* discandium trisulfide (Sc2S3) (R-3, rhombohedral): r2SCAN meta-GGA lattice constant a 6.424 Å, cell length c 18.25 Å, volumetric mass density 2.842 g/cm3, average nearest-neighbor distance 2.549 Å; vs lab value: Sc2S3 (orthorhombic, Fddd): density = 2.91 g/cm³ (298 K)
* Mo4TaW3 (Pmmm, orthorhombic), (100)-plane biaxial strain: -1.5%: r2SCAN meta-GGA lattice constant a 3.211 Å, lattice constant b 4.415 Å, cell length c 8.835 Å, volumetric mass density 14.80 g/cm3, average nearest-neighbor distance 2.716 Å, minimum distance from W to its nearest neighbors 2.700 Å